formula	space group	method	enthalpy of formation [eV per atom]	measured
orthorhombic ordered Cd₀.₅Zn₀.₅	Pnma	r2SCAN meta-GGA	0.08	-
triclinic GaN₅S₅Cl₄	P1	r²SCAN+D4	-0.09	-
tetragonal SiO₂	I4̄2d	r²SCAN+rVV10	-3.04	SiO2 (α): formation enthalpy -3.146 eV/atom (single crystal, 298.15 K, calorimetry)
rhombohedral CaHgSn₂O₆	R3	HSE06 hybrid DFT	-1.69	-
cubic Ca₃SnSe₄	Pm3̄m	r²SCAN+rVV10	-1.86	-
Li2MoF4	C2/m	r²SCAN+U	-2.65	-
monoclinic PbBrCl₃	P2₁/m	r²SCAN+rVV10	-0.87	-
γ′-V₂O₅	-	r2SCAN meta-GGA	-2.46	V2O5 (Pmmn): formation enthalpy -373 kcal/mol (298 K)
cubic FeIr₄Zn₃	Im3̄m	r2SCAN meta-GGA	-0.21	-
tetragonal Y₂ScMg₂Ga	P4/mmm	r2SCAN meta-GGA	-0.28	-
Hf2In2CCl2	R-3m	r²SCAN+rVV10	-1.16	-
cubic RhIrBe₂	Fm3̄m	r2SCAN meta-GGA	-0.61	-
rhombohedral Pd₃TlBiS₂	R3̄m	r2SCAN meta-GGA	-0.37	-
Mg2PtSi	P63/mmc	r2SCAN meta-GGA	-0.66	-
tetragonal MgHgCd	P4mm	DFT (PBEsol)	-0.16	-
LaBiI2F	P-3m1	r2SCAN meta-GGA	-2.17	-
PbP	R3m	r2SCAN meta-GGA	-0.03	-
cubic SrI₂	Fm3̄m	r²SCAN+rVV10	-1.89	SrI2 (Pbca): formation enthalpy -561.49 kJ/mol (single crystal, 298.15 K, solution calorimetry)
orthorhombic TaNSe	Pmmn	r2SCAN meta-GGA	-1.08	-
rhombohedral CsBaBi₆	R3̄m	r2SCAN meta-GGA	-0.33	-
tetragonal KYNi₃As₃O	P4/nmm	DFT (PBEsol)	-1.06	-
Mg3ScPS3	P4/mmm	HSE06 hybrid DFT	-1.58	-
tetragonal Cs₂KO(NO₂)	I4cm	r²SCAN+rVV10	-1.10	-
Rb2HfS3	Cmcm	r²SCAN+rVV10	-1.74	-